First-principles data

SmRu2Si2 (space group I4/mmm)
functional: DFT-r2SCAN
remark: metallic, and in good metals electrons carry most of the heat
Pugh's ductility index (B/G): 1.72
vl: 5.79 km s⁻¹
S-wave velocity VS: 3.31 km s⁻¹
vm: 3.68 km s⁻¹
Debye temperature (ΘD): 427 K
κ_min: 1.0 W/m·K

CH8N4O4S (space group P-1)
functional: r²SCAN+rVV10
Pugh's ductility index (B/G): 2.13
vl: 4.35 km s⁻¹
S-wave velocity VS: 2.34 km s⁻¹
vm: 2.61 km s⁻¹
Debye temperature (ΘD): 382 K
κ_min: 1.2 W/m·K